{"formula": "orthorhombic ordered Ta0.5Nb0.5W7", "sg": "Cmmm", "case": "neutral W vacancy (site 3 of 6), 32-atom simulation cell", "xc": "DFT (PBEsol)", "density of states within about 0.4 eV of the Fermi energy [states/eV per atom]": 0.510}